Computed values

compound & symmetry & case & theory & remark & result \\
\hline
fluorine-modified α-Al$_2$O$_3$(1$\bar{1}$02) (6.6 O/nm² of the bare surface replaced, each by 2 F) & - & reaction O(surface) + 2 HF(g) → 2 F(surface) + H2O(g), 1.22 nm² cell & rev-vdW-DF2//r2SCAN+rVV10 & not checked against measurements; a rebuilt layer, which a real surface needn't reach & mean reaction energy (from zero up to this coverage) -2.02 eV; mean reaction energy (from 4.1 per nm² up to this coverage) -1.93 eV \\
diffusion of the Si vacancy along the coincidence interface of tetragonal MoSi2(110) with Ti(0001) & - & matched at 4:9 surface cells, rotated by 0.1°, Ti strained by 2.8% and 2.5% & r²SCAN & this method missed its lab check; an idealized interface & migration barrier in the easiest direction minus the bulk's, plus the segregation energy 0.28 eV \\
an O vacancy near the interface of monoclinic ZrO2(001) on amorphous SiO2 & - & 4.6 Å into the amorphous SiO2 from interface 2, at a site bonded to 2 Si & HSE06 & one site in one model & net spin moment (charge state +1) 1 μB; shortest distance across the vacancy, Si-Si (charge state +1) 3.97 Å; largest Hirshfeld spin of one atom, on Si (charge state +1) 0.69 μB \\
H-transfer step from adsorbed CHCCHCCH to the Ir(100) surface, CHCCHCCH* → CHCCHCC* + H* & - & - & harmonic transition-state theory on rev-vdW-DF2 & this method missed its lab check on barriers & log10 of the forward rate constant in s⁻¹ (200 °C) 4.1; log10 of the forward rate constant in s⁻¹ (300 °C) 5.7; log10 of the forward rate constant in s⁻¹ (400 °C) 6.9; log10 of the backward rate constant in s⁻¹ (300 °C, per site at unit coverages) 6.8 \\
amorphous phase of In-Ga-Zn-O with 10:1:1 cation stoichiometry & - & O atom (bonded to 3 In; 3.51 Å from the defect) at an O vacancy holding two H (charge 0; as two H on metals; the missing O was bonded to 2 In and 1 Ga; nearest metals In at 1.8 Å, In at 2.1 Å, Ga at 2.9 Å, In at 3.2 Å and In at 3.5 Å) & r²SCAN & not checked against measurements; a learned potential made the glass; with the core hole its sign may differ & initial-state O 1s binding-energy shift (relative to its element's mean in the defect-free film) -0.16 eV; initial-state O 1s binding-energy shift (relative to the same atom without the defect) -0.03 eV \\
4H-SiC & - & arsenic-on-silicon substitution next to a gallium-on-silicon substitution, 4H polytype, charge 0, on the Si site with 4 C at 1.88 to 1.89 Å and the Si site with 4 C at 1.89 to 1.90 Å, atom: Ga with 4 C at 1.99 to 2.01 Å, part of the defect & PBEsol ΔSCF on r2SCAN geometries & such values missed their lab check, which had only other elements & core-level Ga 2p binding-energy shift (relative to Ga on Si's site at charge -1) 0.43 eV \\
fluorinated monoclinic ZrO2(-111), with 18.0 F per nm² & - & reaction Zr(CH3COO)2* + 2 F* → Zr vacancy + ZrF2(CH3COO)2(g) at a top Zr atom (originally bonded to 6 F; already out on the surface, 6.4 Å from its lattice site), in a rebuilt form of the surface, 1.33 nm² cell & RPBE//r2SCAN+rVV10 & not checked against measurements; the surface has many rebuilt forms, and lower ones may exist; the surface is metastable, as it has a lower form & desorption energy of the etch product 0.00 eV \\
diamond cubic Si & Fd$\bar{3}$m & molybdenum substitutional, charge -1, 1 unpaired electron, no free-carrier scattering, 1e20 defects/cm³, 300 K, relaxation-time approximation & r2SCAN + T-matrix and Boltzmann transport & this method missed its lab check on dopants that give free carriers; leaves out scattering by the defect's spin or reorientation; sensitive to a small gap between the defect's levels & phonon frequency (below which 50% of the heat is carried) 1.5 THz; phonon mean free path (below which 50% of the heat is carried) 1200 nm \\
Ia-3 phase of In$_2$O$_3$ with fluorine incorporated at 1.04% of its oxygen sites (4.8×10²⁰ dopants per cm³) & - & periodic array of neutral dopants, at the undoped r2SCAN lattice, no spin-orbit coupling & TASK on r2SCAN geometries & not checked against measurements & Fermi level above the conduction band edge 0.757 eV \\
N2 adsorbed on Rh(111) precovered with 1.9 (EtCp) per nm² & - & 1.57 nm² cell & r2SCAN+rVV10//rev-vdW-DF2 & the same calculation in rev-vdW-DF2 missed its lab check on clean surfaces; the slab's lower magnetic state isn't used & adsorption energy (negative if bound) -0.76 eV \\
an O vacancy near the interface of orthorhombic HfO2(100) on amorphous SiO2 & - & 0.3 Å into the orthorhombic HfO2 from interface 1, at a site bonded to 2 Hf + 1 Si & HSE06 & one site in one model; a metastable level; includes a wider rearrangement of the stack; this method missed its lab check & transition level above valence band of amorphous SiO2 (+1/0) 3.42 eV; transition level below conduction band of amorphous SiO2 (+1/0) 4.05 eV \\
Ge–Si bond oxidation in GeH(SiH$_3$)$_2$-SiH$_3$ (SiGe model cluster) by aqueous ClO⁻ & - & 3 further explicit waters, etchant at 1 mol/L, multistep oxidation & B3LYP-D4/C-PCM & this method missed its lab check; only the oxidant's O transfer was searched, and its Cl transfer may be much faster; ωB97M-V's barriers for Ge and SiGe are far above those from measured etch rates & Gibbs energy rise at 25 °C (between the two points that set ωB97M-V's barrier) 53.6 kJ/mol \\